At the CCSD(T)//ωB97X-D3(BJ) level, the gas-phase dissociative ionization e⁻ + ScCl2(NMe2) → ScCl2⁺ + NMe2 + 2 e⁻ (remark: not checked against measurements) shows a minimum energy thermochemically required for the reaction at 0 K of 11.24 eV.
According to r2SCAN+rVV10, the reaction H2S(g) → SH* + H* (dissociative adsorption) at two atoms of one trimer (bare As and bare As) on clean GaAs(111)B-(2×2) surface (lateral cell area of 1.66 nm²) has a ZPE contribution to the surface reaction barrier Ea, referenced to the adsorbed reactant of -0.04 eV, a zero-point correction to ETS, with the separated reactants as the zero of energy of -0.02 eV and a ZPE correction to the adsorption energy of the unreacted adsorbed state of 0.02 eV.
According to r2SCAN on HSE06 geometries, a Mo-on-Zr substitution in m-zirconia (charge +1, spin 1/2, about C1 symmetry, nucleus: O with 1 Mo at 1.88 Å and 2 Zr at 2.20 to 2.22 Å, 1.88 Å from the atom with the most spin) (remark: in a test radical the isotropic part was over 25% off the all-electron value) has an isotropic ¹⁷O hyperfine constant A_iso of -0.23 MHz and an anisotropic ¹⁷O hyperfine coupling constant b (A∥ = a + 2b) of -7.71 MHz.
According to DFT-r2SCAN, platinum at the coincidence-lattice interface of copper (111) with the titanium-terminated (111) face of TiN (areal solute density 1/0.66 nm⁻², commensurate 4:3 surface cells, θ = 30°, ε(TiN) = -2.4%, -2.4%) (remark: this method missed its lab check; an idealized interface, with no sites tried inside the TiN; the conductor would break within itself first) has a Δ(2γ_int) per solute atom in the Rice-Wang model, solute on the TiN fracture surface (negative = embrittling) of -0.01 eV and a shift in the work of separation per unit interface area due to segregation, for cleavage leaving the solute on TiN of 0.00 J m-2.
According to r2SCAN+rVV10, a Cl atom (in ClHInO; bonded to In; accepting an H bond from O) of the adsorbed product of the step O-InCl2* + H2O → O-InCl(OH)* + HCl (earlier: InCl3 monomer binds at O-H and loses Cl as HCl) on amorphous InGaZnO4 with 6.9 OH per nm² (coverage 0.86 per nm²) (remark: one small patch, and a learned potential made the glass; the surface is metastable, as it has a lower form; the product may have lower forms) has a Cl–In bond length of 2.37 angstrom, a H···A hydrogen-bond length (accepted from O) of 2.41 angstrom and a height h above the top non-H atom of the adsorbate-free slab of 1.2 angstrom.
At the r2SCAN-D4/SMD//B3LYP-D4 level, the aqueous Ge(OGeH3)(OH)2-OGeH3 + H2O2 reaction (Ge–O cleaved, etchant O–O bond preserved, GeO2 cluster model) (3 extra explicit H2O, [etchant] = 1 M, associative pathway) (remark: this method missed its lab check) shows an activation free energy ΔG‡ from the isolated reactants to TS1 at 25 °C (H transfer with formation of the Ge-O bond) of 37.6 kJ/mol, a ΔG‡(TS2, H transfer) measured from the separated reactants at 25 °C of 36.8 kJ/mol and a Gibbs free energy of TS3 (Ge-O bond cleavage) relative to the separated reactants at 25 °C of 40.3 kJ/mol.
At the DFT-HSE06 level, a defect pair of a Si vacancy and an Al-on-Si substitution in 4H-silicon carbide (at the h site of Si and the k site of Si, spin moment 3 μB in charge state -2 and 2 μB in charge state -3) (remark: the spin is unsure; the pair isn't bound at some charges; such values missed their lab check) shows a reorganisation energy λ for q = -2, starting at the q = -3 equilibrium geometry of 0.35 eV, a Huang–Rhys factor on the q = -2 potential energy surface, starting from the q = -3 structure of 5.1, an effective phonon frequency ħΩ for charge state -2 in the -2/-3 configuration coordinate diagram of 59 meV, a reorganisation energy λ for q = -3, starting at the q = -2 equilibrium geometry of 0.35 eV, a Huang–Rhys factor on the q = -3 potential energy surface, starting from the q = -2 structure of 5.0 and an effective phonon frequency ħΩ for charge state -3 in the -2/-3 configuration coordinate diagram of 62 meV.
According to B2GP-PLYP-D3(BJ)//ωB97X-D3(BJ), the gas-phase dissociative ionization e⁻ + Zr(OMe)4(PH3) → Zr(OMe)4⁺ + PH3 + 2 e⁻ (remark: not checked against measurements) has a minimum energy thermochemically required for the reaction at 0 K of 9.20 eV.
According to optB88-vdW//rev-vdW-DF2, CN on the θ-CuAl2(101) surface terminated by Al and Cu (remark: the same calculation in rev-vdW-DF2 missed its lab check) has a formation energy relative to CH4(g), NH3(g) and H2(g) of 2.24 eV.
At the DD-r2SCAN level, a defect pair of Ge on a lattice site and Be on a lattice site in carbon (C) [Fd-3m] (lowest formation energy configuration for each q) (remark: the pair may not be bound) shows a charge-state transition level (2−/−) referenced to the VBM of 4.48 eV, a linear pressure coefficient of ε(-1/-2) − E_VBM of 7 meV/GPa and a pressure coefficient of the depth of the (-1/-2) charge transition level below the conduction band edge of -2 meV/GPa.
At the DFT-r2SCAN level, Li solute at the Σ5(310)[001] STGB in fcc Cu (Cu substitutional site, 3.3 Å off the boundary plane, 1 solute/0.81 nm²) (remark: this method missed its lab check) shows a segregation energy ΔE_seg from a bulk Cu substitutional site (negative if bound) of 0.02 eV.
According to HSE06 ΔSCF on r2SCAN+rVV10 geometries, a surface Al atom (bonded to 3 N and F; 1.8 Å below the adsorbate-free surface's top heavy atom) beside intact adsorbed BCl3 on AlN(0001) surface with three F atoms per four surface Al atoms (surface coverage 1.00 nm⁻²) (remark: its lab check passed, but had no case like this; the slab has an unscreened polarization field; the slab's own field lowers the top's lines by roughly 0.55 eV against the substrate's; its calibration, in a metal, may not carry over; a bond of the surface opens) has an Al 2p3/2 BE (vs. E_vac of the adsorbate-free surface, one-point calibration to experiment) of 81.00 eV.